Computed values

amorphous InGaZnO4, Ga atom (bonded to 4 O; 3.32 Å from the defect) at an O vacancy holding two H (charge 0; as two H on metals; the missing O was bonded to 3 In and 1 Zn; nearest metals In at 2.1 Å, In at 2.3 Å, Zn at 2.3 Å, In at 2.4 Å and Zn at 2.9 Å) | LAK on r2SCAN geometries (remark: such values missed their lab check; a learned potential made the glass; includes a lasting rearrangement of the glass) | quadrupole coupling C_Q of ⁷¹Ga: 19.1 MHz